Calculated properties

SiO2 (amorphous, 4.1 surface OH per nm²), surface O atom (bonded to Si, and to Si of the adsorbate; 0.4 Å below the adsorbate-free surface's top heavy atom) beside the adsorbed product of the step O-H* + SiH2(NEt2)2 → O-SiH2(NEt2)* + HNEt2, surface concentration Γ = 0.69 nm⁻²
functional: r2SCAN+rVV10
remark: one small patch, and a learned potential made the glass; the surface is metastable, as it has a lower form; the product may have lower forms
bond length d(O-Si): 1.61 Å
interatomic distance of the O-Si bond (substrate to adsorbate): 1.63 Å